{"compound": "tetragonal Hg2STe", "space_group": "P-4m2", "method": "DFT-HSE06", "atomic volume [Å³/atom]": 30.6}
{"compound": "rhombohedral Al7P2As3Sb2", "space_group": "R3m", "system": "(10-10)-plane biaxial strain: +3%, cell clamped out of plane", "method": "DFT-PBEsol", "theoretical minimum direct band gap [eV]": 0.169}